DFT results

Q: What does DFT (r2SCAN) give for Ni at the Σ7 symmetric tilt GB with (321) boundary plane and [-111] rotation axis in fcc Rh (solute swapped for a Rh atom 1.4 Å from the plane of the boundary, one per 0.81 nm² of boundary area) (remark: this method missed its lab check)?
A: The energy of the segregated solute minus that of the solute on a substitutional site in bulk Rh is -0.05 eV.